## amorphous InGaZnO4 (a-InGaZnO4), O atom (bonded to 1 In and 3 Zn; 3.00 Å from the defect) at interstitial H (charge -1; as H on metal; nearest metals Zn at 1.7 Å, Zn at 1.7 Å, Ga at 2.2 Å, In at 2.8 Å and In at 3.0 Å)
r2SCAN results
remark: such values missed their lab check; a learned potential made the glass; usually not the lowest form at this charge
NQCC C_Q for ¹⁷O: -1.05 MHz
asymmetry parameter η of the electric field gradient tensor: 0.50